First-principles data

crystal	symmetry	method	volume per atom [Å³/atom]
YScInN3	Imm2	DFT (r2SCAN)	13